Computed values

compound  space group  method  net magnetic moment μ [Bohr magnetons per atom]
AlCsLiNaO3  #40  PBE0  0.00
Zr10ON10  P3  DFT-r2SCAN  0.00
IrPt  #12  revTPSS  0.00
AsLaO6Si  #149  DFT-r2SCAN  0.00